Zn₅MnZrHf₅ (Imm2) | DFT (PBEsol) | volume 17 Å³ per atom